First-principles data

1. Cs2IrOCl5 in Cmcm, No. 63: GGA-PBEsol net spin moment 0.2 Bohr magnetons per atom
2. HfCo4Ga3 in P4/mmm, No. 123: r2SCAN meta-GGA average DOS within approximately ±0.4 eV of the Fermi level 0.619 states/eV per atom
3. RuCo2Ni2Al5 in Cm, No. 8, (11-20) surface, film thickness 4.1 Å: r2SCAN meta-GGA specific surface energy 2.2 J m⁻²
4. TaHf2S4Se2 in Cm, No. 8: HISS calculated E_gap 0.0 eV
5. La3PdGa3Ge2 in P-62m, (10-10) surface, 6.3 Å film: HSE06 hybrid DFT work function φ 2.7 eV
6. aluminium oxide in Pbcn, No. 60, Mo_{Al} defect, dopant: Mo, 12.5%: DD-r²SCANH calculated largest gap near EF 5.819 eV, calculated E_gap (HOMO-LUMO) 5.819 eV, cell spin magnetic moment 3 Bohr magnetons [measured: undoped Al2O3 (phase not stated): band gap 9.0 eV (bulk)]
7. AlSnS2 in I4/mcm: r2SCAN meta-GGA average DOS within approximately ±0.2 eV of the Fermi level 0.310 states/eV per atom
8. AgZn2AlS4 in I-42m, No. 121: HSE06 hybrid DFT calculated largest gap near EF 3.104 eV, calculated E_gap (HOMO-LUMO) 3.104 eV